rubidium niobium selenide RbNbSe2 (P63/mmc, hexagonal)
functional: HSE06+D3
calculated E_g (direct): 1.60 eV
ρ: 6.26 g/cm³
energy relative to competing phases: 15 meV per atom

C4S6 (P21/c, monoclinic)
functional: HSE06
calculated E_g (direct): 2.39 eV

Ar2LaInF6 (Fm-3m, cubic)
functional: HSE06
calculated E_g (direct): 8.55 eV
ρ: 4.19 g/cm³
energy relative to competing phases: 89 meV per atom

Pd2OF2 (C2/c, monoclinic)
functional: r2SCAN
calculated E_g (direct): 0.29 eV